Computed values

Compound & Space group & Method & Result \\
\hline
NaCu$_2$ZrCl$_8$ & P-1 & r²SCAN+rVV10 & nearest-neighbour Cu–Cl distance 2.22 Å; nearest-neighbour Zr–Cl distance 2.43 Å; nearest-neighbour Na–Cl distance 2.72 Å \\
V6SnGe & Amm2 & r²SCAN & shortest V–V bond length 2.49 Å; nearest-neighbour V–Ge distance 2.62 Å; nearest-neighbour V–Sn distance 2.65 Å \\
Rb2Sc2ZrS6 & C2/m & r²SCAN+rVV10 & nearest-neighbour Zr–S distance 2.57 Å; nearest-neighbour Sc–S distance 2.59 Å; nearest-neighbour Rb–S distance 3.27 Å \\
Co$_2$Ni$_8$Ge & C2/m & r²SCAN & nearest-neighbour Co–Ni distance 2.43 Å; shortest Ni–Ni bond length 2.44 Å; nearest-neighbour Ni–Ge distance 2.47 Å \\
Zr$_4$Co$_4$Si$_7$ & I4/mmm & r²SCAN & nearest-neighbour Co–Si distance 2.36 Å; shortest Si–Si bond length 2.37 Å; nearest-neighbour Zr–Si distance 2.71 Å \\
C15 NaPt$_2$ & - & r²SCAN & shortest Pt–Pt bond length 2.65 Å; nearest-neighbour Na–Pt distance 3.11 Å \\
C$_{12}$H$_{13}$NO$_8$ & P-1 & r²SCAN+rVV10 & nearest-neighbour H–O distance 1.02 Å; nearest-neighbour H–N distance 1.03 Å; nearest-neighbour C–H distance 1.08 Å; nearest-neighbour C–O distance 1.21 Å; shortest C–C bond length 1.39 Å \\
Nb2V3Mo2 & R-3m & r²SCAN & nearest-neighbour V–Mo distance 2.61 Å; nearest-neighbour Nb–Mo distance 2.69 Å \\
CsZnAlAs$_2$ & Cmme & r²SCAN+rVV10 & nearest-neighbour Zn–As distance 2.31 Å; nearest-neighbour Al–As distance 2.51 Å; nearest-neighbour Cs–As distance 3.69 Å \\
Ba$_3$Mg$_2$Sn$_9$ & Immm & r²SCAN & shortest Sn–Sn bond length 2.93 Å; nearest-neighbour Mg–Sn distance 3.01 Å; nearest-neighbour Ba–Sn distance 3.46 Å \\
Ca$_2$Co$_5$B$_4$ & Fmmm & r²SCAN & nearest-neighbour Co–B distance 1.97 Å; nearest-neighbour Ca–B distance 2.81 Å \\
Ca2Pt3GeSi4 & P-4m2 & r²SCAN & nearest-neighbour Pt–Si distance 2.38 Å; nearest-neighbour Ge–Si distance 2.53 Å; nearest-neighbour Ca–Si distance 3.18 Å \\
Ta3Ir4Ga & Pmmm & r²SCAN & nearest-neighbour Ir–Ga distance 2.74 Å; nearest-neighbour Ta–Ir distance 2.76 Å \\
C$_3$H$_5$N$_{13}$O$_2$ & C2/c & r²SCAN+rVV10 & nearest-neighbour H–N distance 1.01 Å; nearest-neighbour H–O distance 1.21 Å; shortest N–N bond length 1.27 Å; nearest-neighbour C–N distance 1.31 Å; nearest-neighbour O–N distance 1.31 Å \\
RbMnCoAs$_2$ & I-4m2 & r²SCAN & nearest-neighbour Co–As distance 2.41 Å; nearest-neighbour Mn–As distance 2.41 Å; nearest-neighbour Rb–As distance 3.59 Å \\
LaMg$_5$Ag$_2$ & Immm & r²SCAN & nearest-neighbour Mg–Ag distance 2.75 Å; nearest-neighbour La–Ag distance 3.34 Å \\
PdAu$_{14}$Sn & Amm2 & r²SCAN & shortest Au–Au bond length 2.84 Å; nearest-neighbour Pd–Sn distance 2.86 Å \\
La$_2$AgScTe$_5$ & Cmc2$_1$ & r²SCAN+rVV10 & nearest-neighbour Ag–Te distance 2.69 Å; nearest-neighbour Sc–Te distance 2.84 Å; nearest-neighbour La–Te distance 3.22 Å \\
TlAu$_3$O$_6$ & C2/m & r²SCAN+rVV10 & nearest-neighbour Au–O distance 1.97 Å; nearest-neighbour Tl–O distance 2.31 Å \\
Sr$_2$CaPt$_2$ & Immm & r²SCAN & shortest Pt–Pt bond length 2.73 Å; nearest-neighbour Ca–Pt distance 2.95 Å; nearest-neighbour Sr–Pt distance 3.19 Å \\
Li$_2$PbSnBr$_6$ & R3 & r²SCAN+rVV10 & nearest-neighbour Li–Br distance 2.63 Å; nearest-neighbour Sn–Br distance 2.88 Å; nearest-neighbour Pb–Br distance 2.97 Å \\
Hf$_2$RhIr & Cmcm & r²SCAN & nearest-neighbour Hf–Rh distance 2.67 Å; nearest-neighbour Hf–Ir distance 2.75 Å \\
Sc$_6$MgCo$_2$ & Immm & r²SCAN & shortest Co–Co bond length 2.19 Å; nearest-neighbour Sc–Co distance 2.46 Å; nearest-neighbour Sc–Mg distance 2.93 Å \\
NaC$_2$O$_3$N$_2$H$_3$ & P2$_1$/m & r²SCAN & nearest-neighbour O–H distance 0.99 Å; nearest-neighbour C–H distance 1.08 Å; nearest-neighbour O–N distance 1.28 Å; nearest-neighbour C–N distance 1.30 Å; nearest-neighbour Na–O distance 2.38 Å \\